With B3LYP-D4/C-PCM, we obtain for intermediate 2 of the aqueous Si(GeH$_{3}$)(OH)$_{2}$-GeH$_{3}$ + HF reaction (Si-Ge bond breaking, cluster model of SiGe) (6 further explicit waters, etchant at 1 mol/L, associative path; at this point: with the bond broken and a new group on the center) an interatomic distance r(Si-Ge) for the bond to the departing group of 4.100 Å, a new Si–F bond length of 1.620 Å and an angle between the newly bound group and the leaving group at the reaction center of 152 degrees. With B3LYP-D4/C-PCM, we obtain for the second transition state in the aqueous oxidation of the Si-Ge bond of SiH$_{2}$(GeH$_{3}$)-GeH$_{3}$ (a cluster model of SiGe) by HO$_{2}$⁻ (4 further explicit waters, etchant at 1 mol/L, multistep oxidation; at this point: Ge-O forms, Si-Ge breaks, O-O breaks and H transfer) an interatomic distance r(Si-Ge) for the bond to the departing group of 2.606 Å and a magnitude of the imaginary frequency ν‡ of 345 cm^-1.